{"compound": "MgHf2Ni9", "space_group": "P4/mmm, #123", "method": "DFT (LDA)", "DOS within ~0.4 eV of EF [states/eV per atom]": 0.936, "spin polarisation of the electronic states near the Fermi level [%]": -12.38, "max. atomic spin moment ms [Bohr magnetons]": 0.249}